Calculated properties

r2SCAN+rVV10 predicts that cubic sodium lead iridium hydride (NaPbIrH6) (F-43m) has a formation energy of -0.21 eV/atom.